compound, symmetry, theory, remark, "energy of mixing ΔE_mix (reference states: Sr3Y4O9 and Ba3Y4O9, both in space group R3) [meV/atom]"
Y4Sr2BaO9, R3, HSE06 hybrid DFT, doubtful: it includes the strain energy of another functional's geometry, 1.772